{"formula": "amorphous SiO₂ with 4.1×10¹⁴ OH/cm²", "case": "reaction AlMe2(OiPr) → AlC4H10O* + CH3* (AlMe2(OiPr) = isopropoxodimethylaluminium), at a gas pressure of 10 Pa, in a 1.45 nm² simulation cell", "xc": "transition-state theory on HSE06-D3(BJ)//r2SCAN+rVV10", "remark": "r2SCAN+rVV10 missed its lab check on sticking probabilities; one patch of a glass that a learned potential made; the adsorbed and transition states count from slightly different forms of the surface; the slab has a lower form; with estimated vibrations", "log10 of the site-normalized net reaction rate in s⁻¹ at 150 °C, with competing channels neglected": -31.2, "log10 of the site-normalized net reaction rate in s⁻¹ at 250 °C, with competing channels neglected": -22.8, "log10 of the site-normalized net reaction rate in s⁻¹ at 350 °C, with competing channels neglected": -19.0, "log10 of the site-normalized net reaction rate in s⁻¹ at 450 °C, with competing channels neglected": -16.8}